First-principles data

Task: estimate the PBEsol + dilute-defect thermodynamics result for Os2Al3 (No. 139) (0.2 at.% Al-rich) (remark: the same calculation in r2SCAN missed its lab check on diffusion in compounds; a lower path may exist; uses lower magnetic states in which it wasn't relaxed).
Answer: in-plane (⟂ c) effective diffusion activation energy at 300 °C, Os vacancy mechanism, including formation and migration terms 3.39 eV, total effective activation energy for diffusion perpendicular to the c axis by vacancy pairs (divacancies) at 300 °C, formation plus migration 4.67 eV and Ea,eff(Os_i, basal, 300 °C), formation + migration 7.79 eV